Calculated properties

BLYP predicts that aluminum incorporated on the iron sublattice (Al(Fe)) in cubic Sc2FePt (Fm-3m) (substitution level 1/8) has a density of states within about 0.4 eV of the Fermi level of 0.552 states/eV per atom, a spin polarisation near the Fermi level of 7.69 % and a largest spin moment on one atom of 0.766 μB.

hybrid DFT (HSE06) gives manganese incorporated on the cobalt sublattice (Mn(Co)) in cubic CoNiCuSi (F-43m) (substitution level 1/8) a density of states within about 0.4 eV of the Fermi level of 0.286 states/eV per atom and a spin polarisation near the Fermi level of -12.05 %.

hybrid DFT (HSE06) gives a neutral magnesium vacancy (V(Mg)) (site 2 of 3) in triclinic Mg5Pt3 (P-1) (calculated in a cell of 32 atoms) a density of states within about 0.4 eV of the Fermi level of 0.289 states/eV per atom.

DFT (r2SCAN) gives strontium incorporated on the lanthanum sublattice (Sr(La)) (next to 8 Ag and 6 La) in tetragonal La5Ag3 (P4/mmm) (substitution level 1/20) a density of states within about 0.4 eV of the Fermi level of 1.096 states/eV per atom.

v2-sregTM predicts that manganese incorporated on the iron sublattice (Mn(Fe)) in cubic Ba2RuFeO6 (Fm-3m) (substitution level 1/4) (remark: not the ground state) has a density of states within about 0.4 eV of the Fermi level of 0.358 states/eV per atom, a spin polarisation near the Fermi level of 46.10 %, a net spin moment of the cell of 28.04 μB and a largest spin moment on one atom of 3.746 μB.

hybrid DFT (HSE06) predicts that a neutral barium vacancy (V(Ba)) in rhombohedral Ba2Pd6SiP (R-3m) (calculated in a cell of 30 atoms) has a density of states within about 0.4 eV of the Fermi level of 0.220 states/eV per atom.

DFT-PBEsol gives Rh substituting for Fe in Co2FeSi (Fm-3m) (1 in 8) a density of states within about 0.4 eV of the Fermi level of 0.858 states/eV per atom, a spin polarisation near the Fermi level of -52.83 % and a largest spin moment on one atom of 2.808 μB.

r2SCAN+SOC gives Au substituting for Zn (11-fold site) in LaPt4Zn6 (P-6m2) (1 in 18) a density of states within about 0.4 eV of the Fermi level of 0.354 states/eV per atom.

hybrid DFT (HSE06) gives calcium incorporated on the strontium sublattice (Ca(Sr)) in trigonal SrAuSi (P-3m1) (substitution level 1/18) a density of states within about 0.4 eV of the Fermi level of 0.552 states/eV per atom.

DFT (r2SCAN) predicts that Rh substituting for Mo (site 1 of 2) in MoN (P63/mmc) (1 in 16) has a density of states within about 0.4 eV of the Fermi level of 0.406 states/eV per atom.

DFT-PBEsol predicts that palladium incorporated on the titanium sublattice (Pd(Ti)) in TiN (12.5% Pd-doped) has a density of states within about 0.4 eV of the Fermi level of 0.562 states/eV per atom.

hybrid DFT (HSE06) predicts that bismuth incorporated on the antimony sublattice (Bi(Sb)) in Heusler MgPd2Sb (substitution level 1/8) has a density of states within about 0.4 eV of the Fermi level of 0.251 states/eV per atom.